{"formula": "post-reaction complex for the gas-phase ligand metathesis MoOCl4 + In(CH3)3 → MoO(CH3)Cl3 + In(CH3)2Cl", "case": "total electron spin 0", "xc": "ωB97X-D3(BJ)", "separation of the indium and chlorine atoms between which the reaction forms a bond [Å]": 2.52, "In-Cl MBO (bond formed on reaction)": 0.48}
{"formula": "pre-reaction complex of the gas-phase ligand exchange InH2Cl + AlH3 → InH3 + AlH2Cl", "case": "total electron spin 0", "xc": "ωB97X-D3(BJ)", "interatomic distance R(In-Cl) for the bond cleaved during the reaction [Å]": 2.32, "MBO of the In–Cl bond that breaks in the reaction": 0.97, "interatomic distance R(Al-H) for the bond cleaved during the reaction [Å]": 1.75, "MBO of the Al–H bond that breaks in the reaction": 0.53, "separation of the indium and hydrogen atoms between which the reaction forms a bond [Å]": 1.91, "In-H MBO (bond formed on reaction)": 0.41}